First-principles data

B2GP-PLYP-D3(BJ)//ωB97X-D3(BJ) gives the gas-phase dissociative electron attachment e⁻ + iPr-amd → (CH3)2CHNC(CH3)N⁻ + iPr (parent molecule: the neutral radical of the N,N'-diisopropylacetamidinato ligand) (remark: not checked against measurements) a thermodynamic threshold energy at 0 K of 1.14 eV.
B2GP-PLYP-D3(BJ)//ωB97X-D3(BJ) gives the ionizing collision of an electron with a free InCl2Br molecule producing InClBr + Cl⁺ + 2e (remark: not checked against measurements) a thermodynamic threshold energy at 0 K of 16.46 eV.
B2GP-PLYP-D3(BJ)//ωB97X-D3(BJ) predicts that the gas-phase dissociative ionization e⁻ + Zr(CH2SiMe3)Cl3 → ZrCl3⁺ + CH2SiMe3 + 2 e⁻ (remark: not checked against measurements) has a thermodynamic threshold energy at 0 K of 11.09 eV.
ωB97M-V//ωB97X-D3(BJ) gives the gas-phase dissociative ionization e⁻ + HNMe2 → NMe2 + H⁺ + 2 e⁻ (parent molecule: dimethylamine) a thermodynamic threshold energy at 0 K of 17.37 eV.
CCSD(T)//ωB97X-D3(BJ) gives the dissociation of an isolated PtCl(CO) molecule into Pt(CO) and Cl⁻ upon capture of a free electron (remark: not checked against measurements; includes a large, rough spin-orbit shift) a thermodynamic threshold energy at 0 K of -0.55 eV.
CCSD(T)//ωB97X-D3(BJ) gives the gas-phase dissociative electron attachment e⁻ + InMe(NH2) → InMe⁻ + NH2 (remark: not checked against measurements) a thermodynamic threshold energy at 0 K of 1.44 eV.
PBE0-D3(BJ)//ωB97X-D3(BJ) predicts that the ZrO⁻ + H dissociation channel of electron attachment to an isolated Zr(O)H molecule (remark: not checked against measurements) has a thermodynamic threshold energy at 0 K of 1.63 eV.
ωB97M-V//ωB97X-D3(BJ) gives the gas-phase dissociative electron attachment e⁻ + MoCp2H → MoCpH + Cp⁻ (remark: not checked against measurements; a ground state's spin is unsure) a thermodynamic threshold energy at 0 K of 3.15 eV.
B2GP-PLYP-D3(BJ)//ωB97X-D3(BJ) gives the SnH(NH3)⁺ + H + 2e⁻ channel in electron ionization of gaseous SnH2(NH3) (remark: not checked against measurements) a thermodynamic threshold energy at 0 K of 8.72 eV.
B2GP-PLYP-D3(BJ)//ωB97X-D3(BJ) predicts that the gas-phase dissociative electron attachment e⁻ + Mo(NtBu)H2 → MoH2⁻ + NtBu (remark: not checked against measurements) has a thermodynamic threshold energy at 0 K of 3.87 eV.
B2GP-PLYP-D3(BJ)//ωB97X-D3(BJ) predicts that the gas-phase dissociative electron attachment e⁻ + BMeBr2 → BMeBr⁻ + Br (remark: not checked against measurements) has a thermodynamic threshold energy at 0 K of 3.65 eV.
r²SCAN-D4//ωB97X-D3(BJ) predicts that the gas-phase dissociative electron attachment e⁻ + SnMe(NMe2) → SnMe⁻ + NMe2 (remark: not checked against measurements) has a thermodynamic threshold energy at 0 K of 1.53 eV.
ωB97M-V//ωB97X-D3(BJ) gives the gas-phase dissociative ionization e⁻ + AlF(OH)2 → Al(OH)2 + F⁺ + 2 e⁻ (remark: not checked against measurements) a thermodynamic threshold energy at 0 K of 24.21 eV.
B2GP-PLYP-D3(BJ)//ωB97X-D3(BJ) gives the gas-phase dissociative ionization e⁻ + OsO2F2 → OsO2F + F⁺ + 2 e⁻ (remark: not checked against measurements) a thermodynamic threshold energy at 0 K of 20.76 eV.
PBE0-D3(BJ)//ωB97X-D3(BJ) predicts that the MoH3⁻ + H dissociation channel of electron attachment to an isolated MoH4 molecule (remark: not checked against measurements) has a thermodynamic threshold energy at 0 K of 1.24 eV.
B2GP-PLYP-D3(BJ)//ωB97X-D3(BJ) gives the gas-phase dissociative ionization e⁻ + SnCl3(NMe2) → SnCl2(NMe2)⁺ + Cl + 2 e⁻ (remark: not checked against measurements) a thermodynamic threshold energy at 0 K of 11.16 eV.